Calculated properties

Calculations on the gas-phase ligand exchange Rh(MeCp)(chd) + Al(CH3)3 → Rh(CH3)(chd) + Al(MeCp)(CH3)2 (chd: 1,3-cyclohexadiene) with transition-state theory with Eckart tunneling on PBE0-D3(BJ)//ωB97X-D3(BJ) (remark: not checked against measurements; in ωB97M-V at 300 °C it's limited by the products' separation, so only an upper bound) yield a log10 of the rate constant in cm³ molecule⁻¹ s⁻¹ (100 °C, high-pressure limit) of -34.0, a log10 of the rate constant in cm³ molecule⁻¹ s⁻¹ (200 °C, high-pressure limit) of -28.5, a log10 of the rate constant in cm³ molecule⁻¹ s⁻¹ (300 °C, high-pressure limit) of -24.9 and a log10 of the rate constant in cm³ molecule⁻¹ s⁻¹ (400 °C, high-pressure limit) of -22.4.
With transition-state theory with Eckart tunneling on ωB97M-V//ωB97X-D3(BJ), we obtain for the gas-phase ligand-exchange reaction NbF₅ + GeH₄ → NbHF₄ + GeH₃F (remark: not checked against measurements) a log10 of the rate constant in cm³ molecule⁻¹ s⁻¹ (100 °C, high-pressure limit) of -27.3, a log10 of the rate constant in cm³ molecule⁻¹ s⁻¹ (200 °C, high-pressure limit) of -24.2, a log10 of the rate constant in cm³ molecule⁻¹ s⁻¹ (300 °C, high-pressure limit) of -22.2 and a log10 of the rate constant in cm³ molecule⁻¹ s⁻¹ (400 °C, high-pressure limit) of -20.7.
Calculations on Ta(NH₂)₂Cl₃ + NH₃ → Ta(NH₂)₃Cl₂ + HCl (gas-phase protonolysis) with transition-state theory with Eckart tunneling on r2SCAN-D4//ωB97X-D3(BJ) (remark: the same calculation in ωB97M-V missed its lab check on rates) yield a log10 of the rate constant in cm³ molecule⁻¹ s⁻¹ (100 °C, high-pressure limit) of -18.3, a log10 of the rate constant in cm³ molecule⁻¹ s⁻¹ (200 °C, high-pressure limit) of -17.0, a log10 of the rate constant in cm³ molecule⁻¹ s⁻¹ (300 °C, high-pressure limit) of -16.3 and a log10 of the rate constant in cm³ molecule⁻¹ s⁻¹ (400 °C, high-pressure limit) of -15.9.
Calculations on gas-phase protolytic ligand exchange between Ga(CH₃)₃ and (CH₃)₃CNH₂ forming Ga((CH₃)₃CNH)(CH₃)₂ and CH₄ with transition-state theory with Eckart tunneling on r2SCAN-D4//ωB97X-D3(BJ) (remark: the same calculation in ωB97M-V missed its lab check on rates) yield a log10 of the rate constant in cm³ molecule⁻¹ s⁻¹ (100 °C, high-pressure limit) of -20.9, a log10 of the rate constant in cm³ molecule⁻¹ s⁻¹ (200 °C, high-pressure limit) of -19.8, a log10 of the rate constant in cm³ molecule⁻¹ s⁻¹ (300 °C, high-pressure limit) of -19.0 and a log10 of the rate constant in cm³ molecule⁻¹ s⁻¹ (400 °C, high-pressure limit) of -18.3.
With transition-state theory with Eckart tunneling on ωB97M-V//ωB97X-D3(BJ), we obtain for the gas-phase protolysis Ta(CH3)3Cl2 + HCl → Ta(CH3)2Cl3 + CH4 (remark: this method missed its lab check on rates) a log10 of the rate constant in cm³ molecule⁻¹ s⁻¹ (100 °C, high-pressure limit) of -18.5, a log10 of the rate constant in cm³ molecule⁻¹ s⁻¹ (200 °C, high-pressure limit) of -17.4, a log10 of the rate constant in cm³ molecule⁻¹ s⁻¹ (300 °C, high-pressure limit) of -16.6 and a log10 of the rate constant in cm³ molecule⁻¹ s⁻¹ (400 °C, high-pressure limit) of -16.0.
With transition-state theory with Eckart tunneling on ωB97M-V//ωB97X-D3(BJ), we obtain for the gas-phase protolysis Pt(CH3)2(cod) + (CH3)3CNH2 → Pt((CH3)3CNH)(CH3)(cod) + CH4 (cod: 1,5-cyclooctadiene) (remark: this method missed its lab check on rates) a log10 of the rate constant in cm³ molecule⁻¹ s⁻¹ (100 °C, high-pressure limit) of -38.1, a log10 of the rate constant in cm³ molecule⁻¹ s⁻¹ (200 °C, high-pressure limit) of -33.8, a log10 of the rate constant in cm³ molecule⁻¹ s⁻¹ (300 °C, high-pressure limit) of -30.7 and a log10 of the rate constant in cm³ molecule⁻¹ s⁻¹ (400 °C, high-pressure limit) of -28.5.
Calculations on the gas-phase reaction HfCpCl3 + Si(NH2)(OSiH3)3 → Hf(NHSi(OSiH3)3)CpCl2 + HCl (second reactant: a molecular model of an amino group on oxide; surface modeled: silicon oxynitride) with transition-state theory with Eckart tunneling on r2SCAN-D4//ωB97X-D3(BJ) (remark: not checked against measurements; another of the model's groups binds in the highest saddle, which may lie too low) yield a log10 of the rate constant in cm³ molecule⁻¹ s⁻¹ (100 °C, high-pressure limit) of -24.6, a log10 of the rate constant in cm³ molecule⁻¹ s⁻¹ (200 °C, high-pressure limit) of -23.4, a log10 of the rate constant in cm³ molecule⁻¹ s⁻¹ (300 °C, high-pressure limit) of -22.6 and a log10 of the rate constant in cm³ molecule⁻¹ s⁻¹ (400 °C, high-pressure limit) of -22.0.
Calculations on SiH₂I₂ + CH₃C(O)OH → SiH₂IOC(CH₃)(O) + HI (gas-phase protonolysis) with transition-state theory with Eckart tunneling on ωB97M-V//ωB97X-D3(BJ) (remark: this method missed its lab check on rates) yield a log10 of the rate constant in cm³ molecule⁻¹ s⁻¹ (100 °C, high-pressure limit) of -21.9, a log10 of the rate constant in cm³ molecule⁻¹ s⁻¹ (200 °C, high-pressure limit) of -20.4, a log10 of the rate constant in cm³ molecule⁻¹ s⁻¹ (300 °C, high-pressure limit) of -19.5 and a log10 of the rate constant in cm³ molecule⁻¹ s⁻¹ (400 °C, high-pressure limit) of -18.8.
Calculations on the gas-phase protolysis Rh(OH)2F4 + H2O → Rh(OH)3F3 + HF with transition-state theory with Eckart tunneling on PBE0-D3(BJ)//ωB97X-D3(BJ) (remark: the same calculation in ωB97M-V missed its lab check on rates) yield a log10 of the rate constant in cm³ molecule⁻¹ s⁻¹ (100 °C, high-pressure limit) of -21.4, a log10 of the rate constant in cm³ molecule⁻¹ s⁻¹ (200 °C, high-pressure limit) of -19.7, a log10 of the rate constant in cm³ molecule⁻¹ s⁻¹ (300 °C, high-pressure limit) of -18.5 and a log10 of the rate constant in cm³ molecule⁻¹ s⁻¹ (400 °C, high-pressure limit) of -17.6.
With transition-state theory with Eckart tunneling on CCSD(T)//ωB97X-D3(BJ), we obtain for the gas-phase oxidative addition Pt(CH2CHCH2)2 + H2O → PtH(CH2CHCH2)2(OH) (remark: the same calculation in ωB97M-V missed its lab check on rates; part of the path wasn't followed, so the barrier may be higher; may be far slower at low pressure; its basis overbinds saddles with such heavy atoms, so the barrier is probably too low) a log10 of the rate constant in cm³ molecule⁻¹ s⁻¹ (100 °C, high-pressure limit) of -39.8, a log10 of the rate constant in cm³ molecule⁻¹ s⁻¹ (200 °C, high-pressure limit) of -34.0, a log10 of the rate constant in cm³ molecule⁻¹ s⁻¹ (300 °C, high-pressure limit) of -30.2 and a log10 of the rate constant in cm³ molecule⁻¹ s⁻¹ (400 °C, high-pressure limit) of -27.6.
Calculations on the gas-phase abstraction Al(C2H5)3 + Br → Al(C2H4)(C2H5)2 + HBr with transition-state theory with Eckart tunneling on PBE0-D3(BJ)//ωB97X-D3(BJ) (remark: overstated, as the saddle lies below the reactants; the pair may be trapped as a complex) yield a log10 of the rate constant in cm³ molecule⁻¹ s⁻¹ (100 °C, high-pressure limit) of -9.7, a log10 of the rate constant in cm³ molecule⁻¹ s⁻¹ (200 °C, high-pressure limit) of -10.1, a log10 of the rate constant in cm³ molecule⁻¹ s⁻¹ (300 °C, high-pressure limit) of -10.4 and a log10 of the rate constant in cm³ molecule⁻¹ s⁻¹ (400 °C, high-pressure limit) of -10.6.
With transition-state theory with Eckart tunneling on r2SCAN-D4//ωB97X-D3(BJ), we obtain for the gas-phase oxidative addition Ru(C2H5)Cp(CO) + HF → RuH(C2H5)CpF(CO) (remark: the same calculation in ωB97M-V missed its lab check on rates; part of the path wasn't followed, so the barrier may be higher; may be far slower at low pressure) a log10 of the rate constant in cm³ molecule⁻¹ s⁻¹ (100 °C, high-pressure limit) of -20.8, a log10 of the rate constant in cm³ molecule⁻¹ s⁻¹ (200 °C, high-pressure limit) of -19.1, a log10 of the rate constant in cm³ molecule⁻¹ s⁻¹ (300 °C, high-pressure limit) of -18.0 and a log10 of the rate constant in cm³ molecule⁻¹ s⁻¹ (400 °C, high-pressure limit) of -17.2.
Calculations on the formation of V(SiClF₂)Cl₃ from VCl₄ and SiF₂ via gas-phase insertion with transition-state theory with Eckart tunneling on r2SCAN-D4//ωB97X-D3(BJ) (remark: the same calculation in ωB97M-V missed its lab check on rates; overstated, as the saddle lies below the reactants; may be far slower at low pressure) yield a log10 of the rate constant in cm³ molecule⁻¹ s⁻¹ (100 °C, high-pressure limit) of -13.0, a log10 of the rate constant in cm³ molecule⁻¹ s⁻¹ (200 °C, high-pressure limit) of -13.2, a log10 of the rate constant in cm³ molecule⁻¹ s⁻¹ (300 °C, high-pressure limit) of -13.3 and a log10 of the rate constant in cm³ molecule⁻¹ s⁻¹ (400 °C, high-pressure limit) of -13.3.
Calculations on the gas-phase reaction CH3C(O)OH + SiCl(OSiH3)3 → HCl + Si(OSiH3)3(OC(O)(CH3)) (second reactant: a molecular model of a chloride; surface modeled: silica) with transition-state theory with Eckart tunneling on PBE0-D3(BJ)//ωB97X-D3(BJ) (remark: not checked against measurements) yield a log10 of the rate constant in cm³ molecule⁻¹ s⁻¹ (100 °C, high-pressure limit) of -25.9, a log10 of the rate constant in cm³ molecule⁻¹ s⁻¹ (200 °C, high-pressure limit) of -23.8, a log10 of the rate constant in cm³ molecule⁻¹ s⁻¹ (300 °C, high-pressure limit) of -22.4 and a log10 of the rate constant in cm³ molecule⁻¹ s⁻¹ (400 °C, high-pressure limit) of -21.4.
Calculations on the gas-phase reaction Mo(MeCp)(CO)(NO) + Si(OH)(CH3)(OSiH3)2 → MoH(OSi(CH3)(OSiH3)2)(MeCp)(CO)(NO) (second reactant: a molecular model of a silanol beside a methyl; surface modeled: a low-k organosilicate) with transition-state theory with Eckart tunneling on ωB97M-V//ωB97X-D3(BJ) (remark: not checked against measurements; overstated, as the saddle lies below the reactants) yield a log10 of the rate constant in cm³ molecule⁻¹ s⁻¹ (100 °C, high-pressure limit) of -13.4, a log10 of the rate constant in cm³ molecule⁻¹ s⁻¹ (200 °C, high-pressure limit) of -14.3, a log10 of the rate constant in cm³ molecule⁻¹ s⁻¹ (300 °C, high-pressure limit) of -14.8 and a log10 of the rate constant in cm³ molecule⁻¹ s⁻¹ (400 °C, high-pressure limit) of -15.2.
With transition-state theory with Eckart tunneling on r2SCAN-D4//ωB97X-D3(BJ), we obtain for the gas-phase ligand-exchange reaction Ga(C₂H₅)₃ + SiCl(CH₃)₃ → Ga(C₂H₅)₂Cl + Si(CH₂CH₃)(CH₃)₃ (remark: not checked against measurements) a log10 of the rate constant in cm³ molecule⁻¹ s⁻¹ (100 °C, high-pressure limit) of -31.5, a log10 of the rate constant in cm³ molecule⁻¹ s⁻¹ (200 °C, high-pressure limit) of -28.3, a log10 of the rate constant in cm³ molecule⁻¹ s⁻¹ (300 °C, high-pressure limit) of -26.2 and a log10 of the rate constant in cm³ molecule⁻¹ s⁻¹ (400 °C, high-pressure limit) of -24.6.
With transition-state theory with Eckart tunneling on CCSD(T)//ωB97X-D3(BJ), we obtain for the gas-phase ligand-exchange reaction HfF₄ + SiH(CH₃)₃ → HfHF₃ + SiF(CH₃)₃ (remark: not checked against measurements; its basis overbinds saddles with such heavy atoms, so the barrier is probably too low) a log10 of the rate constant in cm³ molecule⁻¹ s⁻¹ (100 °C, high-pressure limit) of -25.4, a log10 of the rate constant in cm³ molecule⁻¹ s⁻¹ (200 °C, high-pressure limit) of -23.1, a log10 of the rate constant in cm³ molecule⁻¹ s⁻¹ (300 °C, high-pressure limit) of -21.6 and a log10 of the rate constant in cm³ molecule⁻¹ s⁻¹ (400 °C, high-pressure limit) of -20.5.
With transition-state theory with Eckart tunneling on ωB97M-V//ωB97X-D3(BJ), we obtain for the formation of GeH₂FSiF₃ from SiF₄ and GeH₂ via gas-phase insertion (remark: this method missed its lab check on rates; may be far slower at low pressure) a log10 of the rate constant in cm³ molecule⁻¹ s⁻¹ (100 °C, high-pressure limit) of -19.5, a log10 of the rate constant in cm³ molecule⁻¹ s⁻¹ (200 °C, high-pressure limit) of -18.1, a log10 of the rate constant in cm³ molecule⁻¹ s⁻¹ (300 °C, high-pressure limit) of -17.2 and a log10 of the rate constant in cm³ molecule⁻¹ s⁻¹ (400 °C, high-pressure limit) of -16.5.
Calculations on the gas-phase abstraction Mo((CH3)3CN)2(N(CH3)2)2 + H → Mo((CH3)3CN)2(CH3NCH2)(N(CH3)2) + H2 with transition-state theory with Eckart tunneling on ωB97M-V//ωB97X-D3(BJ) (remark: not checked against measurements) yield a log10 of the rate constant in cm³ molecule⁻¹ s⁻¹ (100 °C, high-pressure limit) of -12.7, a log10 of the rate constant in cm³ molecule⁻¹ s⁻¹ (200 °C, high-pressure limit) of -12.3, a log10 of the rate constant in cm³ molecule⁻¹ s⁻¹ (300 °C, high-pressure limit) of -12.0 and a log10 of the rate constant in cm³ molecule⁻¹ s⁻¹ (400 °C, high-pressure limit) of -11.8.
With transition-state theory with Eckart tunneling on ωB97M-V//ωB97X-D3(BJ), we obtain for the gas-phase protolysis B(CH3)3 + PH3 → CH3B(CH3)PH2 + CH4 (remark: this method missed its lab check on rates) a log10 of the rate constant in cm³ molecule⁻¹ s⁻¹ (100 °C, high-pressure limit) of -31.4, a log10 of the rate constant in cm³ molecule⁻¹ s⁻¹ (200 °C, high-pressure limit) of -27.7, a log10 of the rate constant in cm³ molecule⁻¹ s⁻¹ (300 °C, high-pressure limit) of -25.2 and a log10 of the rate constant in cm³ molecule⁻¹ s⁻¹ (400 °C, high-pressure limit) of -23.4.
Calculations on the formation of Nb(GeH₂F)F₄ from NbF₅ and GeH₂ via gas-phase insertion with transition-state theory with Eckart tunneling on PBE0-D3(BJ)//ωB97X-D3(BJ) (remark: the same calculation in ωB97M-V missed its lab check on rates; in ωB97M-V at 300 °C it's limited by collisions, so only an upper bound; overstated, as the saddle lies below the reactants; may be far slower at low pressure) yield a log10 of the rate constant in cm³ molecule⁻¹ s⁻¹ (100 °C, high-pressure limit) of -9.5, a log10 of the rate constant in cm³ molecule⁻¹ s⁻¹ (200 °C, high-pressure limit) of -9.5, a log10 of the rate constant in cm³ molecule⁻¹ s⁻¹ (300 °C, high-pressure limit) of -9.4 and a log10 of the rate constant in cm³ molecule⁻¹ s⁻¹ (400 °C, high-pressure limit) of -9.4.
Calculations on the gas-phase protolysis NbCl5 + CH3C(O)OH → Nb(CH3C(O)O)Cl4 + HCl with transition-state theory with Eckart tunneling on PBE0-D3(BJ)//ωB97X-D3(BJ) (remark: the same calculation in ωB97M-V missed its lab check on rates; overstated, as the saddle lies below the reactants) yield a log10 of the rate constant in cm³ molecule⁻¹ s⁻¹ (100 °C, high-pressure limit) of -14.8, a log10 of the rate constant in cm³ molecule⁻¹ s⁻¹ (200 °C, high-pressure limit) of -14.6, a log10 of the rate constant in cm³ molecule⁻¹ s⁻¹ (300 °C, high-pressure limit) of -14.4 and a log10 of the rate constant in cm³ molecule⁻¹ s⁻¹ (400 °C, high-pressure limit) of -14.3.
With transition-state theory with Eckart tunneling on PW6B95-D3(BJ)//ωB97X-D3(BJ), we obtain for the gas-phase protolysis SiBr3Cl + HCl → SiBr2Cl2 + HBr (remark: the same calculation in ωB97M-V missed its lab check on rates) a log10 of the rate constant in cm³ molecule⁻¹ s⁻¹ (100 °C, high-pressure limit) of -35.4, a log10 of the rate constant in cm³ molecule⁻¹ s⁻¹ (200 °C, high-pressure limit) of -30.7, a log10 of the rate constant in cm³ molecule⁻¹ s⁻¹ (300 °C, high-pressure limit) of -27.6 and a log10 of the rate constant in cm³ molecule⁻¹ s⁻¹ (400 °C, high-pressure limit) of -25.4.
Calculations on the gas-phase reaction Ru(CH2CHCHCH2)(C6H5C2H5) + F ⟶ Ru(cyclo[C(CHCH₃)CHCHCHCHCH])(CH₂CHCHCH₂) + HF, an abstraction (PhEt: ethylbenzene) with transition-state theory with Eckart tunneling on r2SCAN-D4//ωB97X-D3(BJ) (remark: not checked against measurements; in ωB97M-V at 300 °C it's limited by collisions, so only an upper bound; overstated, as the saddle lies below the reactants) yield a log10 of the rate constant in cm³ molecule⁻¹ s⁻¹ (100 °C, high-pressure limit) of -9.3, a log10 of the rate constant in cm³ molecule⁻¹ s⁻¹ (200 °C, high-pressure limit) of -9.2, a log10 of the rate constant in cm³ molecule⁻¹ s⁻¹ (300 °C, high-pressure limit) of -9.2 and a log10 of the rate constant in cm³ molecule⁻¹ s⁻¹ (400 °C, high-pressure limit) of -9.2.